According to r2SCAN + spin-orbit coupling, CaCu5-type SrCu5 in P6/mmm (remark: not checked against measurements) has a ballistic conductance per unit area across the (0001) plane of 0.847 ×10¹⁵ S/m², a ballistic conductance per unit area across the (10$\bar{1}$0) plane of 0.557 ×10¹⁵ S/m², a ballistic conductance per unit area across the (11$\bar{2}$0) plane of 0.582 ×10¹⁵ S/m², a ballistic conductance per unit area across the (10$\bar{1}$1) plane of 0.789 ×10¹⁵ S/m² and a ⟨G/A⟩ in the ballistic limit, averaged over all plane normals of 0.695 ×10¹⁵ S/m².

At the r²SCAN level, Ru9Zn7Sb8 in Fm-3m (r2SCAN structure) shows a ballistic conductance per unit area across the (001) plane of 0.195 ×10¹⁵ S/m², a ballistic conductance per unit area across the (110) plane of 0.191 ×10¹⁵ S/m² and a ballistic conductance per unit area across the (111) plane of 0.195 ×10¹⁵ S/m².

According to r²SCAN, tetragonal Ni$_{2}$BaAs$_{2}$ (crystal structure from r2SCAN) has a ballistic conductance per unit area across the (001) plane of 0.310 ×10¹⁵ S/m², a ballistic conductance per unit area across the (100) plane of 0.751 ×10¹⁵ S/m², a ballistic conductance per unit area across the (110) plane of 0.747 ×10¹⁵ S/m², a ballistic conductance per unit area across the (101) plane of 0.728 ×10¹⁵ S/m² and a ballistic conductance per unit area across the (111) plane of 0.734 ×10¹⁵ S/m².

According to LAK, Zn$_{3}$Y in Pnma (crystal structure from r2SCAN, cell edges b, a, c in order of increasing length) has a ballistic conductance per unit area across the (111) plane of 0.463 ×10¹⁵ S/m².

According to LAK, SrAg in Pnma (r2SCAN structure, axes b < c < a) has a ballistic conductance per unit area across the (001) plane of 0.270 ×10¹⁵ S/m², a ballistic conductance per unit area across the (100) plane of 0.341 ×10¹⁵ S/m², a ballistic conductance per unit area across the (010) plane of 0.366 ×10¹⁵ S/m², a ballistic conductance per unit area across the (110) plane of 0.390 ×10¹⁵ S/m², a ballistic conductance per unit area across the (101) plane of 0.282 ×10¹⁵ S/m² and a ballistic conductance per unit area across the (011) plane of 0.341 ×10¹⁵ S/m².

According to PBEsol, La3Os in Pnma (r2SCAN structure, axes c < a < b) has a ballistic conductance per unit area across the (001) plane of 0.233 ×10¹⁵ S/m², a ballistic conductance per unit area across the (100) plane of 0.224 ×10¹⁵ S/m², a ballistic conductance per unit area across the (010) plane of 0.258 ×10¹⁵ S/m², a ballistic conductance per unit area across the (110) plane of 0.243 ×10¹⁵ S/m², a ballistic conductance per unit area across the (101) plane of 0.242 ×10¹⁵ S/m² and a ballistic conductance per unit area across the (011) plane of 0.252 ×10¹⁵ S/m².

According to LAK, CsCl-type LiPd in Pm-3m (r2SCAN structure) has a ballistic conductance per unit area across the (001) plane of 0.667 ×10¹⁵ S/m², a ballistic conductance per unit area across the (110) plane of 0.692 ×10¹⁵ S/m² and a ballistic conductance per unit area across the (111) plane of 0.736 ×10¹⁵ S/m².

According to r2SCAN + spin-orbit coupling, NbPtGe in Pnma (r2SCAN structure, axes b < a < c) has a ballistic conductance per unit area across the (001) plane of 0.354 ×10¹⁵ S/m², a ballistic conductance per unit area across the (100) plane of 0.321 ×10¹⁵ S/m², a ballistic conductance per unit area across the (010) plane of 0.315 ×10¹⁵ S/m², a ballistic conductance per unit area across the (110) plane of 0.311 ×10¹⁵ S/m², a ballistic conductance per unit area across the (101) plane of 0.337 ×10¹⁵ S/m² and a ballistic conductance per unit area across the (011) plane of 0.317 ×10¹⁵ S/m².

According to HSE06, SnPt$_{5}$P in P4/mmm (crystal structure from r2SCAN) (remark: the lattice has imaginary phonons at 295 K in one or more functionals) has a ballistic conductance per unit area across the (001) plane of 0.477 ×10¹⁵ S/m², a ballistic conductance per unit area across the (100) plane of 0.358 ×10¹⁵ S/m², a ballistic conductance per unit area across the (110) plane of 0.394 ×10¹⁵ S/m², a ballistic conductance per unit area across the (101) plane of 0.415 ×10¹⁵ S/m² and a ballistic conductance per unit area across the (111) plane of 0.413 ×10¹⁵ S/m².

At the PBEsol level, OsW$_{2}$B$_{2}$ in Pnnm (crystal structure from r2SCAN, cell edges c, a, b in order of increasing length) shows a ballistic conductance per unit area across the (001) plane of 0.658 ×10¹⁵ S/m², a ballistic conductance per unit area across the (100) plane of 0.426 ×10¹⁵ S/m², a ballistic conductance per unit area across the (010) plane of 0.519 ×10¹⁵ S/m², a ballistic conductance per unit area across the (110) plane of 0.470 ×10¹⁵ S/m², a ballistic conductance per unit area across the (101) plane of 0.621 ×10¹⁵ S/m² and a ballistic conductance per unit area across the (011) plane of 0.648 ×10¹⁵ S/m².

At the PBEsol level, NiAs-type SnCu (remark: not checked against measurements) shows a ballistic conductance per unit area across the (0001) plane of 0.822 ×10¹⁵ S/m², a ballistic conductance per unit area across the (10$\bar{1}$0) plane of 0.863 ×10¹⁵ S/m², a ballistic conductance per unit area across the (11$\bar{2}$0) plane of 0.866 ×10¹⁵ S/m², a ballistic conductance per unit area across the (10$\bar{1}$1) plane of 0.834 ×10¹⁵ S/m² and a ⟨G/A⟩ in the ballistic limit, averaged over all plane normals of 0.834 ×10¹⁵ S/m².

According to HSE06, ScGe in Cmcm (remark: not checked against measurements) has a ballistic conductance per unit area across the (111) plane of 0.562 ×10¹⁵ S/m² and a ⟨G/A⟩ in the ballistic limit, averaged over all plane normals of 0.471 ×10¹⁵ S/m².

At the PBEsol level, La$_{2}$Li$_{2}$Ge$_{3}$ in Cmcm (r2SCAN-relaxed structure, a < c < b) shows a ballistic conductance per unit area across the (111) plane of 0.127 ×10¹⁵ S/m².

At the r2SCAN + spin-orbit coupling level, AuLaSb in P6$_{3}$/mmc (crystal structure from r2SCAN) (remark: without dispersion, so weakly bound layers or chains may lie too far apart; its Fermi surface is small, so slight doping could change this greatly) shows a ballistic conductance per unit area across the (0001) plane of 0.0126 ×10¹⁵ S/m², a ballistic conductance per unit area across the (10$\bar{1}$0) plane of 0.0201 ×10¹⁵ S/m², a ballistic conductance per unit area across the (11$\bar{2}$0) plane of 0.0200 ×10¹⁵ S/m² and a ballistic conductance per unit area across the (10$\bar{1}$1) plane of 0.0199 ×10¹⁵ S/m².

At the r²SCAN level, GaCu$_{2}$Sr in R$\bar{3}$m (remark: not checked against measurements) shows a ballistic conductance per unit area across the (0001) plane of 0.234 ×10¹⁵ S/m², a ballistic conductance per unit area across the (10$\bar{1}$0) plane of 0.741 ×10¹⁵ S/m², a ballistic conductance per unit area across the (11$\bar{2}$0) plane of 0.726 ×10¹⁵ S/m², a ballistic conductance per unit area across the (10$\bar{1}$1) plane of 0.724 ×10¹⁵ S/m² and a ⟨G/A⟩ in the ballistic limit, averaged over all plane normals of 0.610 ×10¹⁵ S/m².

At the r²SCAN level, LuNi2Ge2 in I4/mmm (remark: not checked against measurements) shows a ballistic conductance per unit area across the (001) plane of 0.777 ×10¹⁵ S/m², a ballistic conductance per unit area across the (100) plane of 0.643 ×10¹⁵ S/m², a ballistic conductance per unit area across the (110) plane of 0.623 ×10¹⁵ S/m², a ballistic conductance per unit area across the (101) plane of 0.686 ×10¹⁵ S/m², a ballistic conductance per unit area across the (111) plane of 0.646 ×10¹⁵ S/m² and a ⟨G/A⟩ in the ballistic limit, averaged over all plane normals of 0.702 ×10¹⁵ S/m².

At the PBEsol level, cubic perovskite SrNbO3 in Pm-3m (r2SCAN structure) shows a ballistic conductance per unit area across the (001) plane of 0.450 ×10¹⁵ S/m², a ballistic conductance per unit area across the (110) plane of 0.515 ×10¹⁵ S/m² and a ballistic conductance per unit area across the (111) plane of 0.533 ×10¹⁵ S/m².

At the PBEsol level, Sn$_{7}$La$_{3}$ in Cmmm (r2SCAN-relaxed structure, a < c < b) shows a ballistic conductance per unit area across the (001) plane of 0.314 ×10¹⁵ S/m², a ballistic conductance per unit area across the (100) plane of 0.358 ×10¹⁵ S/m², a ballistic conductance per unit area across the (010) plane of 0.251 ×10¹⁵ S/m², a ballistic conductance per unit area across the (110) plane of 0.357 ×10¹⁵ S/m², a ballistic conductance per unit area across the (101) plane of 0.331 ×10¹⁵ S/m² and a ballistic conductance per unit area across the (011) plane of 0.315 ×10¹⁵ S/m².

At the LAK level, C15b SnCu$_{4}$Mg (crystal structure from r2SCAN) shows a ballistic conductance per unit area across the (001) plane of 0.318 ×10¹⁵ S/m², a ballistic conductance per unit area across the (110) plane of 0.332 ×10¹⁵ S/m² and a ballistic conductance per unit area across the (111) plane of 0.317 ×10¹⁵ S/m².

According to PBEsol, orthorhombic RuScSi (crystal structure from r2SCAN, cell edges b, a, c in order of increasing length) has a ballistic conductance per unit area across the (111) plane of 0.599 ×10¹⁵ S/m².

At the HSE06 level, NiTe in R$\bar{3}$m (crystal structure from r2SCAN) (remark: without dispersion, so weakly bound layers or chains may lie too far apart) shows a ballistic conductance per unit area across the (0001) plane of 0.500 ×10¹⁵ S/m², a ballistic conductance per unit area across the (10$\bar{1}$0) plane of 0.695 ×10¹⁵ S/m², a ballistic conductance per unit area across the (11$\bar{2}$0) plane of 0.682 ×10¹⁵ S/m² and a ballistic conductance per unit area across the (10$\bar{1}$1) plane of 0.687 ×10¹⁵ S/m².

According to r2SCAN + spin-orbit coupling, Ir$_{3}$Ge$_{7}$ in Im$\bar{3}$m (crystal structure from r2SCAN) has a ballistic conductance per unit area across the (001) plane of 0.0854 ×10¹⁵ S/m², a ballistic conductance per unit area across the (110) plane of 0.0812 ×10¹⁵ S/m² and a ballistic conductance per unit area across the (111) plane of 0.0819 ×10¹⁵ S/m².

According to LAK, YPtAs in P63/mmc (r2SCAN structure) has a ballistic conductance per unit area across the (0001) plane of 0.271 ×10¹⁵ S/m², a ballistic conductance per unit area across the (10$\bar{1}$0) plane of 0.183 ×10¹⁵ S/m², a ballistic conductance per unit area across the (11$\bar{2}$0) plane of 0.178 ×10¹⁵ S/m² and a ballistic conductance per unit area across the (10$\bar{1}$1) plane of 0.193 ×10¹⁵ S/m².

At the PBEsol level, RhGe$_{4}$ in P3$_{1}$21 (crystal structure from r2SCAN) shows a ballistic conductance per unit area across the (0001) plane of 0.319 ×10¹⁵ S/m², a ballistic conductance per unit area across the (10$\bar{1}$0) plane of 0.213 ×10¹⁵ S/m², a ballistic conductance per unit area across the (11$\bar{2}$0) plane of 0.211 ×10¹⁵ S/m² and a ballistic conductance per unit area across the (10$\bar{1}$1) plane of 0.257 ×10¹⁵ S/m².

According to HSE06, RhBaGe$_{3}$ in I4mm (crystal structure from r2SCAN) has a ballistic conductance per unit area across the (001) plane of 0.386 ×10¹⁵ S/m², a ballistic conductance per unit area across the (100) plane of 0.329 ×10¹⁵ S/m², a ballistic conductance per unit area across the (110) plane of 0.321 ×10¹⁵ S/m², a ballistic conductance per unit area across the (101) plane of 0.354 ×10¹⁵ S/m² and a ballistic conductance per unit area across the (111) plane of 0.334 ×10¹⁵ S/m².

At the TASK level, Al$_{5}$Ni$_{2}$Zr in I4/mmm (remark: not checked against measurements) shows a ballistic conductance per unit area across the (001) plane of 0.286 ×10¹⁵ S/m², a ballistic conductance per unit area across the (100) plane of 0.507 ×10¹⁵ S/m², a ballistic conductance per unit area across the (110) plane of 0.510 ×10¹⁵ S/m², a ballistic conductance per unit area across the (101) plane of 0.493 ×10¹⁵ S/m², a ballistic conductance per unit area across the (111) plane of 0.503 ×10¹⁵ S/m² and a ⟨G/A⟩ in the ballistic limit, averaged over all plane normals of 0.439 ×10¹⁵ S/m².

At the LAK level, Ni$_{4}$YSi in Cmmm (with lattice parameters ordered a < b) (remark: not checked against measurements) shows a ballistic conductance per unit area across the (001) plane of 0.670 ×10¹⁵ S/m², a ballistic conductance per unit area across the (100) plane of 0.573 ×10¹⁵ S/m², a ballistic conductance per unit area across the (010) plane of 0.725 ×10¹⁵ S/m², a ballistic conductance per unit area across the (110) plane of 0.605 ×10¹⁵ S/m², a ballistic conductance per unit area across the (101) plane of 0.635 ×10¹⁵ S/m² and a ballistic conductance per unit area across the (011) plane of 0.710 ×10¹⁵ S/m².

At the PBEsol level, CdRuY$_{4}$ in F$\bar{4}$3m (crystal structure from r2SCAN) shows a ballistic conductance per unit area across the (001) plane of 0.121 ×10¹⁵ S/m², a ballistic conductance per unit area across the (110) plane of 0.121 ×10¹⁵ S/m² and a ballistic conductance per unit area across the (111) plane of 0.120 ×10¹⁵ S/m².

According to LAK, Re$_{2}$P in Pnma (crystal structure from r2SCAN, cell edges b, a, c in order of increasing length) has a ballistic conductance per unit area across the (111) plane of 0.560 ×10¹⁵ S/m².

According to LAK, TlAuLi$_{2}$ in F$\bar{4}$3m (crystal structure from r2SCAN) (remark: the lattice has imaginary phonons at 295 K in one or more functionals) has a ballistic conductance per unit area across the (001) plane of 0.706 ×10¹⁵ S/m², a ballistic conductance per unit area across the (110) plane of 0.695 ×10¹⁵ S/m² and a ballistic conductance per unit area across the (111) plane of 0.709 ×10¹⁵ S/m².

At the LAK level, Heusler CuAuZn2 in Fm-3m (r2SCAN structure) (remark: the lattice has imaginary phonons at 295 K in one or more functionals) shows a ballistic conductance per unit area across the (001) plane of 0.928 ×10¹⁵ S/m², a ballistic conductance per unit area across the (110) plane of 0.911 ×10¹⁵ S/m² and a ballistic conductance per unit area across the (111) plane of 0.946 ×10¹⁵ S/m².

According to r2SCAN + spin-orbit coupling, Ni$_{4}$LaB in P6/mmm (crystal structure from r2SCAN) has a ballistic conductance per unit area across the (0001) plane of 0.658 ×10¹⁵ S/m², a ballistic conductance per unit area across the (10$\bar{1}$0) plane of 0.297 ×10¹⁵ S/m², a ballistic conductance per unit area across the (11$\bar{2}$0) plane of 0.298 ×10¹⁵ S/m² and a ballistic conductance per unit area across the (10$\bar{1}$1) plane of 0.446 ×10¹⁵ S/m².